Computed values

hybrid DFT (HSE06) run on intermetallic Fe4NiAl5 (P4/mmm), (110) surface, thickness t = 8.1 Å finished: magnetic moment = 1.00 μB/atom
DFT (r2SCAN) run on CaMgO8Te2 (P-3m1) finished: shear modulus (Hill average) = 18.90 GPa, Young's modulus (Hill average) = 52.26 GPa, elastic constant C11 = 137.2 GPa, elastic constant C12 = 82.44 GPa, elastic constant C13 = 41.09 GPa, elastic constant C33 = 92.72 GPa